DFT results

The (10-10) surface of MgZnO2 (R-3m) (3.5 Å film) was studied in DFT-r2SCAN, where its E_vac − E_CBM equals 3.68 eV.